{"formula": "AuAgKCsCl6", "sg": "No. 216", "xc": "r2SCAN", "volume [Å³ per atom]": 27}
{"formula": "VCa2OF6", "sg": "No. 9", "xc": "PBE+U", "volume [Å³ per atom]": 14}
{"formula": "Zr2TaNbN4", "sg": "P-6m2", "xc": "PET-OMat-S (machine-learned potential)", "formation energy [eV per atom]": -1.4}
{"formula": "Ir2Sr3S7", "sg": "No. 12", "xc": "PET-OMat-S (machine-learned potential)", "shear modulus (Hill average) [GPa]": 15.06, "Young's modulus (Hill average) [GPa]": 41.78, "Poisson's ratio (Hill average)": 0.387, "longitudinal speed of sound in a polycrystal [km/s]": 3.875, "transverse speed of sound in a polycrystal [km/s]": 1.662, "elastic Debye temperature [K]": 199.2}
{"formula": "Ta2Nb2CN3", "sg": "I4/mmm", "xc": "PET-OMAD-S (machine-learned potential)", "volume [Å³ per atom]": 11}
{"formula": "zinc aluminate spinel", "sg": "No. 227", "case": "(001)-plane biaxial strain: -1.5%", "xc": "GLLB-SC", "electron effective mass [electron masses]": 0.39}
{"formula": "GeSi7", "sg": "Amm2", "case": "at 1.5 GPa", "xc": "PBEsol", "volume [Å³ per atom]": 20}
{"formula": "In2Sc3N5", "sg": "No. 139", "xc": "PW91", "formation energy [eV per atom]": -1.2}